First-principles data

N12 gives Co substituting for Al in Pt3Al in I4/mcm (1 in 8) (remark: doubtful: it includes the strain energy of another functional's geometry) an energy of substitution of 3.17 eV.

DFT-HSE06 gives the point defect Sb$_{\mathrm{Al}}$ in AlNb$_2$C MAX phase (1/8 substitution) an electronic density of states near the Fermi level (within about 0.4 eV) of 0.300 states/eV per atom.

DFT-PBEsol predicts that the neutral point defect Va$_{\mathrm{Se}}$ (site 1 of 2) in Zn$_8$S$_5$Se$_2$Te in #156 (48-atom host supercell) has a calculated highest occupied to lowest unoccupied eigenvalue gap of 0.109 eV.

HISS predicts that a (010)-oriented SnPbSTe surface in #8 (4.3 Å thick film) has a calculated band gap E$_g$ of 1.99 eV.

PBEsol+D3(BJ) predicts that In$_2$SrI$_4$ in #12 has a calculated direct gap E$_g$,dir of 2.511 eV.

DFT-PBEsol predicts that the neutral point defect Va$_{\mathrm{N}}$ in Zr$_3$MgN in #221 (supercell size: 35 atoms, reference: pure elements) has a formation energy of 4.69 eV.

r2SCAN+D3(BJ) gives the point defect Te$_{\mathrm{I}}$ (site 2 of 2) in a sheet of Bi$_2$SSeI$_2$ (1/12 substitution) (remark: doubtful: it includes the strain energy of another functional's geometry) an energy of substitution of 1.95 eV.

DFT-HSE06 gives the point defect Si$_{\mathrm{Cu}}$ in B2 CuPd in #221 (25% Si substitution) an electronic density of states near the Fermi level (within about 0.4 eV) of 0.300 states/eV per atom.

DFT (LDA) gives Be substituting for Cu in chalcopyrite CuInS2 in I-42d (1 in 8) (remark: doubtful: it includes the strain energy of another functional's geometry) an energy of substitution of -0.17 eV.

DFT-r2SCAN predicts that a (010)-oriented Mo$_2$P$_3$As surface in #8 (6.3 Å thick film) has an average nearest-neighbour interatomic distance of 2.308 Å, a film thickness measured between the outermost atomic centers of 5.181 Å and a shortest interatomic contact of 2.199 Å.

PBEsol+D3(BJ) predicts that AgRb$_2$AsS$_4$ in #2 has a calculated largest gap near E$_F$ of 1.548 eV and a calculated highest occupied to lowest unoccupied eigenvalue gap of 1.548 eV.

DFT-HSE06 gives a (10-10) film of Ba2TiMnSe6 (about 12 Å thick, with S for the outermost Se) a largest single-site spin moment (m$_{max}$) of 3.451 μB.

DFT-PBEsol predicts that the (010) surface of VW2GeSi5 in Fmm2 (20.4 Å film) has an electron work function of 4.41 eV.

DFT-HSE06 predicts that ZrHf$_7$Si$_2$C$_4$ in #8 has an E$_{form}$ of -0.90 eV per atom.

AK13 gives GaAlNa$_4$F$_{10}$ in #12 (remark: doubtful) a hole eff. mass (directional harmonic avg.) of 5.819 m_0.

r2SCAN+D3(BJ)-ATM predicts that the neutral point defect Va$_{\mathrm{Ga}}$ (site 6 of 6) in AlGa$_6$As$_4$Sb$_3$ in #1 (supercell size: 28 atoms, reference: pure elements) has a formation energy of 2.88 eV.

HSE12 gives SnCu$_4$SiS$_6$ in #8 a volume of 19.1 Å3/atom.

BEEF-vdW gives the point defect Li$_{\mathrm{Au}}$ in Ag$_2$Au$_3$Sr in #191 (1/18 substitution) an energy of substitution of -0.48 eV.

r2SCAN+rVV10 gives Mo$_3$ZrS$_6$Te$_2$ in #156 an electronic density of states near the Fermi level (within about 0.4 eV) of 0.203 states/eV per atom.

PET-OMat-S (machine-learned potential) gives Ir$_2$WV in #74 a maximum phonon frequency at Γ (simulation cell) of 287.3 cm^-1.

DFT (LDA) gives a (11-20)-oriented Al$_3$InSb$_4$ surface in #160 (4.4 Å thick film) an ionisation energy of 5.13 eV.

DFT-r2SCAN gives In$_4$Pt$_2$Rh in #12 a volume of 20.8 Å3/atom.

rMS-RPBEl gives a (100)-oriented Ni$_2$PdCo surface in #119 (3.6 Å thick film) an electron work function of 4.68 eV.

BEEF-vdW gives Ni2ZrGe2 in I4/mmm an electronic density of states near the Fermi level (within about 0.2 eV) of 0.598 states/eV per atom.

PET-OMat-S (machine-learned potential) predicts that Nb substituting for Ge in chalcopyrite ZnGeP2 in I-42d (1 in 8) has an energy of substitution of 0.57 eV.

r2SCAN+D3(BJ)-ATM predicts that Sb substituting for Se in MgZn3Se4 in P-43m (1 in 16) has an energy of substitution of 3.12 eV.

DFT-r2SCAN predicts that the point defect Al$_{\mathrm{Sn}}$ (site 2 of 2) in TaBiSn$_2$O$_6$ in #146 (1/8 substitution) (remark: doubtful: it includes the strain energy of another functional's geometry) has an energy of substitution of -1.24 eV.

DFT-r2SCAN predicts that AlGa$_5$PSb$_5$ in #1 has a lattice parameter along the a axis of 4.270 Å, a unit-cell parameter b of 7.392 Å and a c lattice constant of 11.27 Å.

DFT-HSE06 gives the neutral point defect Al$_{\mathrm{Cu}}$ in Al$_9$Cu$_2$Pt$_4$ in #2 (supercell size: 30 atoms, reference: pure elements) (remark: doubtful: it includes the strain energy of another functional's geometry) a formation energy of 1.20 eV.

DFT-HSE06 predicts that a (100)-oriented Sn$_2$Pb$_3$S$_3$Se$_2$ surface in #107 (8.4 Å thick film) has a calculated direct gap E$_g$,dir of 1.464 eV.

PET-OMAD-S (machine-learned potential) predicts that CdHgZn2S4 in Cm has a volume of 22.0 Å3/atom.

DFT-HSE06 gives a (11-20)-oriented LaCa$_4$Sr$_2$ surface in #156 (3.9 Å thick film) an electron work function of 2.73 eV.